Compound	Space group	System	Method	Remark	Total magnetic moment per atom [μ_B/atom]
YZrAs	-	(100) film, about 8 Å thick (on the ordered crystal's own axes), with Dy for the outermost Y	PBEsol	-	0.92
Mn3Fe6Co4Ni2	P-1	-	PBEsol	doubtful	0.80
YbFe2Ge2(100) surface	I4/mmm	d_slab = 3.9 Å	HSE06	doubtful: the result may owe much to the strain of another method's geometry	0.81
FeCo4Al5	P4/mmm	(110) surface, 6.0 Å film	PBEsol	-	0.23
Mg6MnGa2	-	(10-10) film, roughly 14 angstroms thick, using the ordered phase's crystallographic axes, outermost gallium atoms replaced by tin	PBEsol	-	0.33
Mg3Sc4Rh	P4/mmm	-	PBEsol	doubtful	0.02
MgMnGe	P4/nmm	-	optB86b-vdW	-	0.62
VFe2Zn3	P4/mmm	-	PBEsol	-	0.77
NpSe3	P21/m	sheet, 2 layers	HSE06+D3(BJ)	-	0.75
TiAu3Zn2(110) surface	P4/mmm	d_slab = 10.8 Å	HSE06	-	0.22
MnIr3	P63/mmc	-	SCAN+rVV10	not the ground state	0.51
Fe3Si4	C2/m	-	r2SCAN	-	0.69
L10 NiFe(110) surface	P4/mmm	d_slab = 7.0 Å	r2SCAN+rVV10	-	1.79
TiV2C2	-	(11-20) film, roughly 7 angstroms thick, using the ordered phase's crystallographic axes, outermost titanium atoms replaced by zirconium	LDA	-	0.00
PtCo2Rh3Al6	Cmmm	-	HSE06	-	0.13
BaNiF4(010) surface	Cmc21	d_slab = 7.2 Å	PBEsol	-	0.33
Sr3Co2O4Cl2	-	(101) film, approximately 8 Å thick	PBEsol	-	0.42
RuCoNi	I4mm	(110) surface, 10.8 Å film	r2SCAN+rVV10	-	1.27
NiPtO3	R-3	-	AM05	not the ground state	0.40
CeRh2Sn2	P4/nmm	-	PBEsol	-	0.14
FeCo5Al4	P4/mmm	-	r2SCAN	-	0.56
YMnFeSi2	I-4m2	-	LDA	-	0.53
AgMnO2(100) surface	C2/m	d_slab = 10.7 Å	r2SCAN+rVV10	not the ground state	1.00
NpI3	Cmcm	sheet, 3L	rVV10	-	1.00